With PBE+U, we obtain for Rb2VO3F (Pnma) an a of 8.368 Å, a lattice constant b of 6.492 Å and a lattice constant c of 10.91 Å.

Calculations on Ta$_2$CSi (R$\bar{3}$m, no. 166) with DFT-PBEsol yield an a of 3.113 Å, a lattice constant c of 19.78 Å, a mass density of 12.06 g cm⁻³ and an average nearest-neighbor distance ⟨d$_{NN}$⟩ of 2.311 Å.